Simulation summary

## tetragonal CuSn2Zn3O6 [P4mm, #99]
r²SCAN results
remark: doubtful: a missing or small moment may come from starting with too little spin, or none
DOS near E_F (about ±0.4 eV): 0.266 states/eV per atom

## SbSeBr [P3m1], P3m1 order with 12% unlike pairs
r2SCAN+D3(BJ) results
DOS near E_F (about ±0.4 eV): 0.385 states/eV per atom
total energy with respect to the P63mc-ordered phase: 171.3 meV atom⁻¹

## Fe2Co2Pd4As3P [Fmm2]
optB86b-vdW results
DOS near E_F (about ±0.4 eV): 0.825 states/eV per atom

## cubic Mg4Ta4FeRu3Ni4 [P-43m, #215]
SG4 results
DOS near E_F (about ±0.4 eV): 0.666 states/eV per atom

## tetragonal HfPd9Ga2 [P4/mmm, #123]
BEEF-vdW results
DOS near E_F (about ±0.4 eV): 0.639 states/eV per atom

## cubic NpSn3 [Pm-3m, #221], biaxially strained by +4.5% in the (001) plane
r²SCAN results
DOS near E_F (about ±0.4 eV): 0.784 states/eV per atom
maximum spin magnetic moment on a single atom: 3.980 μB
total energy per atom referenced to zero strain: 21.92 meV atom⁻¹
direction-averaged in-plane stress σ_ip (positive for tension): 2.819 GPa
measured: unstrained NpSn3 (AuCu3 type, Pm-3m): ordered moment 0.29 μB (for Np, from Mössbauer effect, not neutrons)

## orthorhombic Ni5Cu2Al7 [Cmmm, #65]
PBEsol results
DOS near E_F (about ±0.4 eV): 0.317 states/eV per atom

## monoclinic ZnPtAg3 [Cm, #8]
HSE06 results
DOS near E_F (about ±0.4 eV): 0.258 states/eV per atom